First-principles data

compound & space group & system & method & workfunction [eV] & experiment \\
\hline
Li2Sn5 & P4/mbm & (100) surface, 10.2 Å film & DFT (PBEsol) & 3.89 & - \\
NbP₂(100) & C2/m & 7.7 Å film & hybrid DFT (HSE06) & 3.76 & - \\
NaCuAs(11-20) & P6₃/mmc & 8.1 Å film & DFT (r2SCAN) & 4.60 & - \\
Sn₂STe(11-20) & R-3m & 6.4 Å film & PW91 & 4.32 & - \\
TiS₂ & - & neutral Ti-site vacancy in a sheet, 48-atom cell & DFT (PBEsol) & 6.31 & - \\
Cd & - & (001)-oriented film, about 11 Å thick, with Zn for the outermost Cd & optB86b-vdW & 4.40 & - \\
rutile RuO₂(001) & - & 7.7 Å film & PBE+D2 & 4.29 & RuO2 (tetragonal, P42/mnm): work function 5.2 eV \\
AuAgIn(110) & F-43m & 11.3 Å film & DFT (PBEsol) & 4.40 & - \\